crystal; space group; case; method; remark; principal component of A(¹⁷O) with the smallest absolute value [MHz]; intermediate-magnitude principal value of the ¹⁷O hyperfine tensor [MHz]; oxygen-17 hyperfine interaction tensor eigenvalue farthest from zero [MHz]; core-polarization contribution to the ¹⁷O isotropic hyperfine coupling constant [MHz]
ordered Hf0.5Zr0.5O2; Pc; La substituting for Hf, polar orthorhombic phase, Hf and Zr in alternate (001) planes, charge +2, spin 3/2, about C1 symmetry, nucleus: O with 2 Hf at 2.14 to 2.19 Å, 1 O at 2.29 Å and 1 Zr at 2.31 Å, with the most spin; HSE06; "a lower, rearranged state exists; the defect's images may have set the spin's place"; 11.0; 13.3; -83.6; 28.2
alpha-quartz SiO2; P3221; N substituting for O next to a F interstitial, charge -1, spin 1/2, about C1 symmetry, nucleus: O with 2 Si at 1.61 to 1.62 Å, 2.8 Å from the atom with the most spin; HSE06; -; -0.18; -0.32; -9.97; 2.31
monoclinic HfO2; P21/c; C substituting for O, charge +1, spin 1/2, on the O site with 3 Hf at a mean 2.08 Å, about C1 symmetry, nucleus: O with 3 Hf at 2.04 to 2.10 Å, 2.76 Å from the atom with the most spin; HSE06; -; -6.88; -6.96; -20.1; 3.40
alpha-Al2O3; -; C substituting for Al next to the O self-interstitial, charge 0, spin 1/2, about C1 symmetry, nucleus: O with 1 C at 1.20 Å, part of the defect, 1.84 Å from the atom with the most spin; HSE06; this charge is never the stable one; -87.3; -89.8; -229; 35.1
bixbyite In2O3; Ia-3; Co on In's site, charge 0, spin 2, on the In site with 6 O at a mean 2.18 Å, about S6 symmetry, nucleus: O with 1 Co at 2.06 Å and 3 In at 2.16 to 2.23 Å, 2.06 Å from the atom with the most spin, mean of 6 alike; HSE06; -; -7.64; -8.65; -21.0; 3.90
anatase TiO2; I41/amd; Cu substituting for Ti, charge 0, spin 3/2, about C2v symmetry, nucleus: O with 2 Ti at 1.92 Å and 1 Cu at 1.97 Å, 1.97 Å from the atom with the most spin; HSE06; a lower, rearranged state exists; -6.34; -6.92; -42.5; 9.97
ZnO; -; Ru substituting for Zn, charge +1, spin 5/2, about C3v symmetry, nucleus: O with 4 Zn at 1.95 to 1.97 Å, 4.98 Å from the atom with the most spin, mean of 9 alike; HSE06; -; -0.32; -0.33; -0.97; 0.11
InGaZnO4; P2/m; Li substituting for Zn next to N substituting for O, Ga and Zn ordered in rows, charge +3, spin 1/2, on the O site with 2 Ga and 2 Zn at a mean 1.99 Å, about C1 symmetry, nucleus: O with 1 N at 1.38 Å and 2 Ga at 2.00 to 2.11 Å, 1.38 Å from the atom with the most spin; HSE06; -; 6.57; 10.1; -52.0; 14.3
MgO; Fm-3m; C on O's site, charge -1, spin 1/2, about D3d symmetry, nucleus: O with 6 Mg at 2.04 to 2.14 Å, 3.07 Å from the atom with the most spin, mean of 6 alike; HSE06; -; 2.81; 2.87; 3.06; -0.13
β-Ga2O3; -; Fe substituting for Ga, charge 0, spin 5/2, on the Ga site with 6 O at a mean 2.00 Å, about Cs symmetry, nucleus: O with 3 Ga at 1.86 to 2.07 Å and 1 Fe at 2.12 Å, 2.12 Å from the atom with the most spin, mean of 2 alike; HSE06; -; -6.65; -6.74; -14.5; 1.84
GaN; -; O substituting for N next to a missing Ga atom, charge -1, spin 1/2, about C1 symmetry, nucleus: O with 3 Ga at 1.89 to 1.90 Å, part of the defect, 3.63 Å from the atom with the most spin; HSE06; -; -0.40; 0.77; 0.77; 0.16
HfSiO4; I41/amd; vacancy of O next to interstitial H, charge -2, spin 1/2, about C1 symmetry, nucleus: O with 1 Si at 1.72 Å and 2 Hf at 2.09 to 2.21 Å, 3.79 Å from the atom with the most spin; HSE06; -; -20.5; -20.7; -28.0; 1.49
monoclinic ZrO2; P21/c; As on Zr's site, charge 0, spin 1/2, about C1 symmetry, nucleus: O with 3 Zr at 2.09 to 2.21 Å, 2.51 Å from the atom with the most spin; HSE06; this charge is never the stable one; -13.5; -13.5; -33.2; 5.04
rutile GeO2; P42/mnm; missing O atom, charge +1, spin 1/2, about C2v symmetry, nucleus: O with 3 Ge at 1.88 to 1.90 Å, 1.9 Å from the atom with the most spin, mean of 4 alike; HSE06; this charge is never the stable one; -39.5; -39.8; -54.5; 3.18
hexagonal La2O3; P-3m1; vacancy of O next to a vacancy of O, charge -3, spin 3/2, on the O site with 4 La at a mean 2.39 Å and the O site with 4 La at a mean 2.39 Å, about C2h symmetry, nucleus: O with 6 La at 2.66 to 2.77 Å, 2.77 Å from the atom with the most spin, mean of 2 alike; HSE06; the ground state is unsure; -1.01; -1.09; -1.92; 0.11
tetragonal SrTiO3; I4/mcm; Cu on Ti's site, charge -2, spin 1/2, about C1 symmetry, nucleus: O with 1 Ti at 1.86 Å, 1 Cu at 1.98 Å and 4 Sr at 2.69 to 2.78 Å, 1.98 Å from the atom with the most spin, mean of 2 alike; HSE06; some of the distortion may be the host's own; -40.3; -40.3; -70.1; 7.47